According to GW (G0W0 from PBEsol), monoclinic Au2 Ge1 O3 (space group #9) has a median energy of the optical transitions of 6.946 eV.
At the HSE06 level, trigonal In1 O3 Sn1 (space group #162) shows a median energy of the optical transitions of 8.380 eV.
According to PBEsol, SiGe3O8 (space group P-4) has a median energy of the optical transitions of 10.53 eV and an energy of mixing from SiO2 and GeO2 in the I-42d structure of 8.952 meV/atom.
According to r2SCAN, orthorhombic As1 Au8 Cs2 P3 Rb2 (space group #21) has a median energy of the optical transitions of 2.928 eV and an energy of mixing from RbCsAu4P2 and RbCsAu4As2 in the I-4m2 structure of 1.060 meV/atom.
According to TASK, monoclinic Ag2 Cd1 S2 Se1 Sn1 Te1 (space group #8) has a median energy of the optical transitions of 5.537 eV.
According to GAM, tetragonal As1 Cu1 Ga2 S2 (space group #119) has a median energy of the optical transitions of 4.606 eV.
At the HSE06 level, cubic Ca6 F1 N1 Si2 (space group #225) shows a median energy of the optical transitions of 3.119 eV.
According to HSE06, rhombohedral Mg1 O3 Zr1 (space group #161) has a median energy of the optical transitions of 10.79 eV.
According to PBE0, Mg2Ag4SnGeSe8 (space group C2) has a median energy of the optical transitions of 6.409 eV.
According to PBEsol, monoclinic Cd2 Nb1 O7 Ta1 (space group #8) has a median energy of the optical transitions of 7.563 eV and an energy of mixing from Cd2Nb2O7 and Cd2Ta2O7 in the C2/m structure of -0.475 meV/atom.
According to B1WC, Zn8S6TeSe (space group Pm) has a median energy of the optical transitions of 6.788 eV.
According to GW (G0W0 from r2SCAN), orthorhombic Al2 Ga2 In1 Sb5 (space group #44) has a median energy of the optical transitions of 4.116 eV.